- wurtzite-type AlN with yttrium on 25% of the cation sites, filling adjoining basal planes sequentially, stress-free, Al36Y12N48 cell: HSE (remark: this method missed its lab check) theoretical electronic band gap (counting any defect levels) 3.52 eV
- tetragonal (P42/nmc) Hf0.5Zr0.5O2 with Ce on 18.8% of the cation sites, stress-free, one quasi-random Hf13Zr13Ce6O64 cell: HSE06 on r2SCAN+rVV10 geometries (remark: not checked against measurements; the tetragonal cell is distorted, and is tetragonal only on average) theoretical electronic band gap (counting any defect levels) 3.81 eV
- rutile-structured TiO2 with Ti-site Sn substitution (1 in 8 f.u.), (110) film at +2% biaxial strain, space group Cm: LDA (remark: not checked against measurements) theoretical electronic band gap 1.89 eV
- zb-GaN:Dy with Dy on 25% of cation sites, stress-free, one quasi-random Ga36Dy12N48 cell: GGA-PBEsol (remark: the same calculation in HSE06 missed its lab check; 4f levels left out) theoretical electronic band gap (counting any defect levels) 1.66 eV
- AlN in the flat-layer P6_3/mmc-type hexagonal structure (planarity imposed), with Mg on 8.33% and Ti on 8.33% of cation sites, clamped to the wurtzite phase's (0001) plane at 0% biaxial strain, one quasi-random Al40Mg4Ti4N48 cell: HSE06 on r2SCAN+rVV10 geometries (remark: this method missed its lab check) theoretical electronic band gap (counting any defect levels) 2.22 eV
- an antiparallel bilayer of HfSe2 in AbC AcB stacking, at +4% biaxial strain, sites lettered from the bottom, anions in capitals: HSE06 on r2SCAN+rVV10 geometries (remark: not checked against measurements) theoretical electronic band gap 1.71 eV
- GaN in the flat-layer P6_3/mmc-type hexagonal structure (planarity imposed), with Zn on 8.33% and Zr on 8.33% of cation sites, stress-free, one quasi-random Ga40Zn4Zr4N48 cell: HSE06 on r2SCAN+rVV10 geometries (remark: this method missed its lab check) theoretical electronic band gap (counting any defect levels) 2.51 eV
- anatase TiO2 co-doped with 1 La substituting for Ti and 1 interstitial H per 8 formula units, lowest arrangement found, stress-free, space group P1: DD-PBE0 on r2SCAN+rVV10 geometries (remark: not checked against measurements) theoretical electronic band gap 4.00 eV
- Hf0.5Zr0.5O2:Y (Pca2₁, 6.25% cation-site substitution, 1.56% of O sites vacant for charge balance), clamped to the polar phase's (111) plane at -1% biaxial strain, in its own lowest orientation, one quasi-random Hf15Zr15Y2O63 cell: HSE06 on r2SCAN+rVV10 geometries (remark: not checked against measurements) theoretical electronic band gap (counting any defect levels) 4.88 eV
- rutile TiO2 with 2 La_Ti and 1 V_O per 8-f.u. cell, lowest arrangement found, (101) film clamped to the lattice of SnO2, space group P1: HSE06 on r2SCAN+rVV10 geometries (remark: not checked against measurements; the rutile cell is probably only metastable; the rutile cell is partly reconstructed; for one orientation of the dopants) theoretical electronic band gap 4.45 eV
- w-ZnS with a 180° domain wall on (21-30), an IDB* with a kink every 2½ cells, whose step moves those kinks, at +2% biaxial strain across the polar axis: HSE06 on r2SCAN+rVV10 geometries (remark: not checked against measurements; small changes of the gap are unreliable) theoretical electronic band gap (of a single domain, on the supercell's k-mesh) 3.21 eV, theoretical electronic band gap (with the walls, on the supercell's k-mesh) 3.20 eV, valence band edge relative to the single-domain value 0.03 eV, conduction band edge relative to a single domain's 0.02 eV
- Sc-substituted wurtzite AlN (8.33% cation-site substitution), stress-free, one quasi-random Al44Sc4N48 cell, lowest unconstrained path found for polarization reversal in 48 formula units: HSE06 on r2SCAN+rVV10 geometries theoretical electronic band gap (at the transition state) 4.90 eV
- Ca-doped monoclinic Hf0.5Zr0.5O2 (P21/c) with Ca on 6.25% of cation sites and charge-compensating vacancies on 3.12% of O sites, stress-free, one quasi-random Hf15Zr15Ca2O62 cell: r2SCAN+rVV10 (remark: not checked against measurements) theoretical electronic band gap (counting any defect levels) 4.17 eV
- noncentrosymmetric orthorhombic Pca2₁ polymorph of HfO2, clamped to the polar phase's (101) plane at -1% biaxial strain, in its own lowest orientation: GGA-PBEsol (remark: not checked against measurements) theoretical electronic band gap 4.38 eV
- Al0.67Sc0.33N, layered hexagonal, buckling suppressed by constraint, B dopant on 12.5% of cation sites, stress-free, one quasi-random Al26Sc16B6N48 cell: HSE06 on r2SCAN+rVV10 geometries (remark: this method missed its lab check) theoretical electronic band gap (counting any defect levels) 2.79 eV
- perovskite SrZrO3:Ba (6 Ba_Sr per 8 f.u.), one quasi-random cell, stress-free, space group P21/m: HSE06 on r2SCAN+rVV10 geometries (remark: not checked against measurements; its symmetry isn't settled) theoretical electronic band gap 4.90 eV
- Y-substituted wurtzite GaN (16.7% cation-site substitution), (0001) film at -1% biaxial strain, one quasi-random Ga40Y8N48 cell: LDA (remark: the same calculation in HSE06 missed its lab check) theoretical electronic band gap (counting any defect levels) 2.09 eV
- HfO2:Al (Pca2₁, 6.25% cation-site substitution, 1.56% of O sites vacant for charge balance), stress-free, one quasi-random Hf30Al2O63 cell, uniform polarization reversal through the tetragonal structure: HSE06 on r2SCAN+rVV10 geometries (remark: the tetragonal structure is distorted) theoretical electronic band gap (at the transition state) 5.50 eV
- B-substituted wurtzite Al0.75Sc0.25N (8.33% cation-site substitution), (0001) film at -3% biaxial strain, one quasi-random Al32Sc12B4N48 cell, uniform polarization reversal through the layered hexagonal structure: HSE06 on r2SCAN+rVV10 geometries theoretical electronic band gap (at the transition state) 3.44 eV
- ZrO2:Sm (Pca2₁, 6.25% cation-site substitution, 1.56% of O sites vacant for charge balance), stress-free, one quasi-random Zr30Sm2O63 cell: HSE06 on r2SCAN+rVV10 geometries (remark: not checked against measurements; 4f levels left out) theoretical electronic band gap (counting any defect levels) 4.80 eV
- GaN in the flat-layer P6_3/mmc-type hexagonal structure (planarity imposed), with Zn on 8.33% and Nb on 4.17% of cation sites, stress-free, one quasi-random Ga42Zn4Nb2N48 cell: r²SCAN (remark: the same calculation in HSE06 missed its lab check) theoretical electronic band gap (counting any defect levels) 1.78 eV
- polar orthorhombic (Pca21) ZrO2 with Ge on 6.25% of the cation sites, clamped to the polar phase's (111) plane at 0% biaxial strain, in its own lowest orientation, one quasi-random Zr30Ge2O64 cell: HSE06 on r2SCAN+rVV10 geometries (remark: not checked against measurements) theoretical electronic band gap (counting any defect levels) 5.45 eV
- wurtzite Al0.67Sc0.33N with La on 8.33% of the cation sites, (0001) film at +2% biaxial strain, one quasi-random Al28Sc16La4N48 cell, lowest unconstrained path found for polarization reversal in 48 formula units: HSE06 on r2SCAN+rVV10 geometries theoretical electronic band gap (at the transition state) 3.40 eV
- zb-GaN:La with La on 33.3% of cation sites, stress-free, one quasi-random Ga32La16N48 cell: LDA (remark: the same calculation in HSE06 missed its lab check) theoretical electronic band gap (counting any defect levels) 1.43 eV
- zb-GaN:La with La on 8.33% of cation sites, stress-free, one quasi-random Ga44La4N48 cell: r²SCAN (remark: the same calculation in HSE06 missed its lab check) theoretical electronic band gap (counting any defect levels) 1.87 eV
- Pca21 Y:ZrO2 (6.25% Y on the cation sublattice, 1.56% compensating V_O on the O sublattice, dopants filling adjacent (001) cation planes in sequence), stress-free, Zr30Y2O63 cell, lowest unconstrained path found for polarization reversal in 32 formula units: HSE06 on r2SCAN+rVV10 geometries theoretical electronic band gap (at the transition state) 5.46 eV
- wurtzite Al0.75Sc0.25N with Y on 8.33% of the cation sites, (0001) film at +1% biaxial strain, one quasi-random Al32Sc12Y4N48 cell, uniform polarization reversal through the layered hexagonal structure: HSE06 on r2SCAN+rVV10 geometries theoretical electronic band gap (at the transition state) 2.56 eV
- non-polar orthorhombic (Pbcn) HfO2 with Ce on 12.5% of the cation sites, with the dopants filling adjacent cation planes in turn, normal to the polar phase's a axis, stress-free, Hf28Ce4O64 cell: GGA-PBEsol (remark: not checked against measurements) theoretical electronic band gap (counting any defect levels) 2.26 eV
- Er-substituted wurtzite AlN (33.3% cation-site substitution), stress-free, one quasi-random Al32Er16N48 cell, uniform polarization reversal through the layered hexagonal structure: HSE06 on r2SCAN+rVV10 geometries (remark: 4f levels left out) theoretical electronic band gap (at the transition state) 2.53 eV
- polar orthorhombic (Pca21) HfO2 with Sc on 3.12% of the cation sites and Nb on 3.12% of the cation sites, stress-free, one quasi-random Hf30ScNbO64 cell: r²SCAN (remark: not checked against measurements) theoretical electronic band gap (counting any defect levels) 3.53 eV
- Ca-doped monoclinic Hf0.5Zr0.5O2 (P21/c) with Ca on 3.12% of cation sites and charge-compensating vacancies on 1.56% of O sites, clamped to the polar phase's (001) plane at +3% biaxial strain, in its own lowest orientation, one quasi-random Zr16Hf15CaO63 cell: HSE06 on r2SCAN+rVV10 geometries (remark: not checked against measurements) theoretical electronic band gap (counting any defect levels) 5.36 eV
- Nb,N-codoped polar orthorhombic ZrO2 (Pca2₁) with Nb on 12.5% of cation sites and N on 6.25% of anion sites, stress-free, one quasi-random Zr28Nb4O60N4 cell: GGA-PBEsol (remark: not checked against measurements) theoretical electronic band gap (counting any defect levels) 2.67 eV